HSE06 on r2SCAN geometries gives an O atom (bonded to 2 In, 1 Ga and 1 Zn at 1.86 to 2.35 Å) in a-InGaZnO (In:Ga:Zn = 1:2:1) (melt-quench model no. 6, without defects) (remark: such values missed their lab check; a learned potential made the glass) a quadrupole coupling C_Q of ¹⁷O of -3.60 MHz.
r²SCAN gives Ti diffusion via vacancies in cubic ScAl (space group Pm-3m) (replacing aluminum, with an aluminum-site vacancy as its partner) a Bader charge of Ti (at the transition state) of -0.01 e, a magnetic moment of Ti (at the transition state) of 1.73 μB, a relaxation volume (at the transition state) of 14.1 Å³, a shortest Ti-Sc distance (at the transition state) of 2.92 Å and a shortest Ti-Al distance (at the transition state) of 3.06 Å.
LAK on r2SCAN geometries gives a Zn atom (bonded to 4 O; 3.59 Å from the defect) at interstitial H (charge +1; as a hydroxyl; nearest metals Zn at 2.3 Å, Zn at 2.4 Å, In at 2.6 Å, In at 2.8 Å and In at 2.9 Å) in amorphous In-Zn oxide (In:Zn = 1:3) (remark: such values missed their lab check; a learned potential made the glass) a quadrupole coupling C_Q of ⁶⁷Zn of 22.1 MHz.
r²SCAN predicts that interstitial H in amorphous In-W oxide (In:W = 5:1) (165-atom sample no. 4) (remark: a learned potential made the glass; not checked against measurements) has a mean energy over all O sites, relative to the most stable form found (charge +1) of 0.87 eV and a standard deviation of the energy over all O sites (charge +1) of 0.37 eV.
r2SCAN on HSE06 geometries gives the Cu-Sn pair (Cu_i–Sn_Si) in alpha-quartz silicon dioxide (space group P3221) (charge 0, spin 1/2, about C1 symmetry, nucleus: O with 2 Si at 1.61 to 1.62 Å, 3.2 Å from the atom with the most spin) (remark: this charge is never the stable one) a quadrupole coupling eQVzz/h of ¹⁷O of -5.37 MHz and a net spin on the atom (in its Voronoi cell) of 0.056 electrons.
r²SCAN predicts that the Bi-Bi pair (Bi_Si–Bi_Si) in silicon (spin magnetic moments of 0 and 1 μB in charge states +2 and +1, respectively) (remark: one charge is never the lowest (negative U); the pair isn't bound at some charges; depends on the cell's size) has a mass-weighted displacement ΔQ between the charge states (+2/+1) of 0.38 amu^½ Å and a largest displacement of an atom between the charge states (+2/+1) of 0.01 Å.
r2SCAN-D4/SMD//B3LYP-D4 gives the aqueous cleavage of the Si-N bond of Si(NHSiH3)2(NH2)-NH2 (a cluster model of silicon nitride) by HF with H3O⁺ (3 further explicit waters, etchant at 1 mol/L, its parts already together, associative path) (remark: this method missed its lab check; rough, as its top isn't a saddle; ωB97M-V's Si-N barriers are far below those from measured etch rates) a Gibbs energy barrier at 25 °C (largest rise from the reactants or any minimum reached first) of 38.0 kJ/mol and a log10 of the Eyring rate per bond in s⁻¹ (25 °C, 1 mol/L of preassociated etchant) of 6.1.
LDA predicts that the polar Pca2₁ phase of HfO2 with 3.12 cat.% Ba and 3.12 cat.% W (zero stress, one Hf30BaWO64 SQS supercell, coherent switching, oxygen moving across the cation planes, Pbcm pathway) (remark: not checked against measurements) has a switching barrier of 146.5 meV per formula unit, an energy of the reversed state relative to the start, with the dopants left in place of 0.0 meV per formula unit and a spontaneous polarization (half the charge switched along c) of 67.1 μC/cm².
harmonic transition-state theory on RPBE//rev-vdW-DF2 predicts that the reaction Ti(N(CH3)2)2Cl2* → Ti(CH3NCH2)(N(CH3)2)Cl2* + H* on Si-terminated C49-TiSi2(021) (axes a < c < b) (remark: the barrier may be too low, as DFT didn't follow the whole path; the reactant is unbound in this method, so this means little) has a log10 of the forward rate constant in s⁻¹ (200 °C) of 2.9, a log10 of the forward rate constant in s⁻¹ (300 °C) of 4.6 and a log10 of the forward rate constant in s⁻¹ (400 °C) of 5.8.
TASK on r2SCAN geometries predicts that Sn-doped α-Ga2O3 (R-3c) with 6.25% of the Ga sites substituted (2.6×10²¹ cm⁻³) (periodic dopants in the neutral charge state, lattice vectors of the r2SCAN-relaxed undoped host, spin-orbit effects omitted) (remark: the same calculation in HSE06 missed its lab check) has an optical effective mass along c (undoped host with as many electrons in rigid bands) of 0.567 m_e and an optical effective mass perpendicular to c (undoped host with as many electrons in rigid bands) of 0.526 m_e.
RPBE//rev-vdW-DF2 predicts that SiH4* scission to SiH3* + H* over Ni-terminated δ-phase Ni2Si (100) (lattice axes b < a < c) carrying 2.9 preadsorbed PF3 per nm² (slab area 1.05 × 10⁻¹⁴ cm² per cell) (remark: not checked against measurements; the layer rearranges into a higher form than its reference, and a lower one may exist) has a reaction energy (each species adsorbed separately) of -0.23 eV.
r²SCAN gives an extra Rh atom in amorphous Y2Si2O7 (Fermi level at mid-gap) (remark: not checked against measurements; a learned potential made the glass) a most stable charge state of 1 e.
harmonic transition-state theory on optB88-vdW//rev-vdW-DF2 predicts that the elementary step NH3* → NH2* + H* on C2H5-covered Ru(0001) with 3.9 preadsorbed C2H5 per nm² (slab area 1.02 × 10⁻¹⁴ cm² per cell) (remark: the same calculation in rev-vdW-DF2 missed its lab check on clean surfaces' barriers) has a log10 of the forward rate constant in s⁻¹ (200 °C) of 2.3, a log10 of the forward rate constant in s⁻¹ (300 °C) of 4.2, a log10 of the forward rate constant in s⁻¹ (400 °C) of 5.5, a log10 of the backward rate constant in s⁻¹ (300 °C, per site at unit coverages) of 2.0 and a log10 of the reaction probability per collision from the gas (300 °C, if the layer doesn't block it) of -5.3.
r2SCAN on r2SCAN+rVV10 geometries predicts that the reaction Nb-O + NH3 → Nb-NH2 + H-O of one molecule with one Nb-O bond in vitreous Nb2O5 (for one 1.86 Å Nb–O bond selected for low product energy, attacked Nb coordinated by 5 O, leaving O by 2 Nb, Nb–O–Nb angle 110°) (remark: not checked against measurements; a learned potential made the glass; other bonds change too; the search is unsure in glasses with a metal; counted from a lower form of the glass) has an energy of the molecule beside the bond before it reacts (relative to the free gas and the empty glass) of -0.62 eV.
RPBE gives the Si adatom on Si-terminated C11b WSi2(001) (ideal cut, lowest-energy termination) (remark: the same calculation in r2SCAN missed its lab check on pure metals' adatoms; this ideal face wouldn't be stable in equilibrium) a migration barrier of 1.04 eV.
r2SCAN+rVV10 on r2SCAN geometries predicts that an additional lanthanum atom in the amorphous Ta3N5 matrix (εF = Eg/2, referenced to the VBM) (remark: not checked against measurements; a learned potential made the glass) has a most stable charge state of 3 e.
HISS predicts that the S-for-N substitution at a threefold N bonded to three Ga, close to the Al2SiO5-on-GaN(0001) interface (depth 1.2 Å in the GaN, N-polar (000-1) face against Al2SiO5, interface 2) (remark: one site in one model; shallow levels aren't counted) has a stable charge across the gap of GaN of 0.00 e.
harmonic transition-state theory on optB88-vdW//rev-vdW-DF2 predicts that the Al(CH3)2Cl* → Al(CH3)Cl* + CH3* step on Al-terminated D0₂₃ ZrAl3(110) (remark: the same calculation in rev-vdW-DF2 missed its lab check on barriers; no saddle, as the path falls straight to the products) has a log10 of the forward rate constant in s⁻¹ (200 °C) of 13.0, a log10 of the forward rate constant in s⁻¹ (300 °C) of 13.1, a log10 of the forward rate constant in s⁻¹ (400 °C) of 13.1, a log10 of the backward rate constant in s⁻¹ (300 °C, per site at unit coverages) of 11.5 and a log10 of the reaction probability per collision from the gas (300 °C) of 0.0.
r²SCAN predicts that the N-N pair (N_O–N_O) in monoclinic hafnium dioxide (space group P21/c) (at O sites with 3 Hf neighbors (average 2.08 Å) and 3 Hf neighbors (average 2.08 Å), spin moment 1 μB in the +3 charge state and 2 μB in the +2 charge state, with the +3 charge state in a metastable structure) (remark: it has rearranged away from the named sites; the spin is unsure; such barriers missed their lab check, and real ones can be far lower) has a Marcus capture barrier (electron capture at charge +3) of 1.04 eV.
RPBE//rev-vdW-DF2 gives the surface reaction Al(CH3)3Cl* + TiCl3* ⟶ Al(CH3)2Cl* + Ti(CH3)Cl3* on the Al-terminated Al3Ti(110) slab (remark: this method puts whole depositions too far uphill; an adsorbate has partly split) a reaction energy (each species adsorbed separately) of -0.26 eV.
RPBE on r2SCAN geometries gives Rh in solid solution in cubic tantalum metal (space group Im-3m) (remark: the same calculation in r2SCAN missed its lab check) an equilibrium activation energy of diffusion as an interstitial, from its most stable site of 4.02 eV.
r²SCAN predicts that interstitial nitrogen at the 90° Shockley partial with an silicon core in cubic silicon carbide (space group F-43m) (Burgers vector 1/6⟨112⟩, line along ⟨110⟩, glide plane (111), core structure: glide set, with the double-period reconstruction, one defect per 12.3 Å of line) has a distance from N to its nearest atom (at the core, charge +1) of 1.50 Å, a Löwdin charge of N (at the core, charge +1) of -0.72 e, a distance of its best site from the core's centre (charge +1) of 1.2 Å and an excess Voronoi volume of its best site in the clean core (charge +1) of 4.6 %.
rev-vdW-DF2 gives CH3O adsorbed on Mo(110) precovered with 5.3 Cl per nm² (1.12 nm² cell) a net Bader charge on the adsorbate of -0.57 e, a work function change on adsorption of -0.39 eV and a highest harmonic wavenumber of the adsorbate of 3028 cm-1.
r2SCAN on r2SCAN+rVV10 geometries predicts that an N atom (bonded to 2 C and Hf; one of 2 alike) of intact adsorbed HfCp(NMe2)3 on W(110) (clean surface) (coverage 0.88 × 10¹⁴ cm⁻²) (remark: partly dissociated, with a bond stretched by over 18%) has a Bader charge of N (ground state) of -1.28 e, a Bader charge of N (with the core hole, counting its charge) of -1.19 e, an adsorbate's gain of Bader electrons with the core hole (which overstates the charge transfer) of 0.70 and a range of the initial-state N 1s shifts over the like atoms (highest less lowest) of 0.06 eV.
HSE predicts that a Si vacancy near the interface of HfO2 on Si(001) (3.0 Å into the Si from interface 2, the lower (001) face of Si against HfO2, at a site bonded to 4 Si) (remark: one site in one model) has a net spin moment (charge state -1) of 1 μB, a shortest distance across the vacancy, Si-Si (charge state -1) of 2.58 Å and a largest Hirshfeld spin of one atom, on Si (charge state -1) of 0.56 μB.
PBEsol ΔSCF on r2SCAN+rVV10 geometries predicts that a C atom (in C2H6N; bonded to 3 H and N; one of 2 alike) of reacted Ta(NMe2)5 (split into C8H24N4Ta (on Al and O) and C2H6N (on Al)) on clean α-Al2O3(0001) slab (coverage 0.73 × 10¹⁴ cm⁻²) (remark: not checked against measurements; other products may be lower) has a core-level C 1s binding-energy shift (relative to C bonded to 3 H and N in gaseous Ta(NMe2)5) of -0.67 eV.
TASK predicts that an O vacancy near the interface of an amorphous HfO2 layer on a WSe2 monolayer (distance to interface 1 = 3.2 Å, in a-HfO2, Hf coordination number 3) (remark: one site in one model; a nearby site is lower; a lower state of another sort isn't counted; the defect moves or rebonds away from this site; a lower structure may be missing; the same calculation in HSE06 missed its lab check) has an effective correlation energy U (charge +1) of 0.45 eV.
r2SCAN+rVV10 gives a C atom (bonded to 3 H and C; one of 2 alike) of intact adsorbed ZnEt2 on hydroxylated monoclinic ZrO2(-111), with 4.5 bridging OH per nm² (coverage 0.75 per nm²) (remark: a bond of the surface opens) a shortest bond length C-H of 1.09 Å, a longest bond length C-H of 1.10 Å, a bond length C-C of 1.53 Å and a height above the adsorbate-free surface's top heavy atom of 2.2 Å.
HSE06 at r2SCAN's lattice predicts that Si on Ga's site next to a vacancy of Ga in wurtzite GaN (space group P63mc) (charge -1, C1 symmetry, local vibrational mode: the 3rd highest of 6 found about its light atoms, mainly a stretch of N-Si) (remark: the defect has a further local mode, which wasn't calculated; may lie within the host's longitudinal optical band) has a harmonic wavenumber of 761 cm-1.
HSE06 at r2SCAN's lattice predicts that O at the P position (O_P) in gallium(III) phosphide (charge +1, C3v symmetry, local vibrational mode: the 2nd highest of 2 found about its light atoms, in a phonon gap) (remark: its lab check passed, but had no case like this) has a harmonic wavenumber (64-site cell, one k-point) of 288 cm-1.
harmonic transition-state theory on RPBE//rev-vdW-DF2 gives CH3OH* → CH3O* + H* on Ir(111) precovered with 9.7 O/nm² (slab area 1.03 × 10⁻¹⁴ cm² per cell) (remark: the layer rearranges into a higher form than its reference, and a lower one may exist; the barrier may be too high, as the path starts above the reactants' lowest state; the search may have missed a lower arrangement of the layer; the reactant is unbound in this method, so this means little) a log10 of the forward rate constant in s⁻¹ (200 °C) of -1.4, a log10 of the forward rate constant in s⁻¹ (300 °C) of 1.0 and a log10 of the forward rate constant in s⁻¹ (400 °C) of 2.7.
HSE06 on r2SCAN geometries predicts that an O atom (bonded to 2 Ga and 1 Zn; 3.83 Å from the defect) at interstitial H (charge +1; as a hydroxyl; nearest metals Zn at 2.4 Å, Zn at 2.5 Å, Ga at 2.6 Å, Zn at 2.7 Å and Ga at 3.0 Å) in amorphous oxide of Ga and Zn in the atomic ratio 2:1 (remark: such values missed their lab check; a learned potential made the glass; includes a lasting rearrangement of the glass) has a quadrupole coupling C_Q of ¹⁷O of 5.11 MHz.